{"formula": "conversion of the ring species cyclo[CCHCHCH(O)CHCH]* to cyclo[CCCHCH(O)CHCH]* with release of H* onto Mo(110)", "xc": "harmonic transition-state theory on rev-vdW-DF2", "remark": "this method missed its lab check on barriers", "decadic logarithm of the forward rate coefficient in s⁻¹ at 200 °C": 10.0, "decadic logarithm of the forward rate coefficient in s⁻¹ at 300 °C": 10.5, "decadic logarithm of the forward rate coefficient in s⁻¹ at 400 °C": 10.9, "log10 of the reverse rate coefficient in s⁻¹ per surface site at 300 °C, for unit coverages of the reacting species": 4.8}
{"formula": "the reaction Ti(N(CH3)2)2Cl* + AlH(CH3)2Cl* → TiH(N(CH3)2)2Cl* + Al(CH3)2Cl* on Al-terminated Al3Ti(110)", "xc": "harmonic transition-state theory on r²SCAN+rVV10//rev-vdW-DF2", "remark": "the same calculation in rev-vdW-DF2 missed its lab check on barriers; only an estimate, as no saddle converged", "log10 of the forward rate constant in s⁻¹ at 200 °C, per site at unit coverages": 7.6, "log10 of the forward rate constant in s⁻¹ at 300 °C, per site at unit coverages": 8.4, "log10 of the forward rate constant in s⁻¹ at 400 °C, per site at unit coverages": 9.0}
{"formula": "the reaction RuOF* → RuO* + F* on Ru(0001) precovered with 5.9 N per nm²", "case": "1.02 nm² cell", "xc": "harmonic transition-state theory on rev-vdW-DF2", "remark": "this method missed its lab check on clean surfaces' barriers; the barrier may be too high, as the path starts above the reactants' lowest state", "decadic logarithm of the forward rate coefficient in s⁻¹ at 200 °C": 1.2, "decadic logarithm of the forward rate coefficient in s⁻¹ at 300 °C": 3.1, "decadic logarithm of the forward rate coefficient in s⁻¹ at 400 °C": 4.4, "log10 of the reverse rate coefficient in s⁻¹ per surface site at 300 °C, for unit coverages of the reacting species": 1.4}
{"formula": "elementary step HF* → F* + H* on the Ru/Si-terminated (110) surface of RuSi in the CsCl structure", "xc": "harmonic transition-state theory on optB88-vdW//rev-vdW-DF2", "remark": "the same calculation in rev-vdW-DF2 missed its lab check on barriers", "decadic logarithm of the forward rate coefficient in s⁻¹ at 200 °C": 6.5, "decadic logarithm of the forward rate coefficient in s⁻¹ at 300 °C": 7.3, "decadic logarithm of the forward rate coefficient in s⁻¹ at 400 °C": 7.8, "log10 of the reverse rate coefficient in s⁻¹ per surface site at 300 °C, for unit coverages of the reacting species": -0.3, "log10 γ at 300 °C, γ = reaction probability per gas-surface collision": -4.5}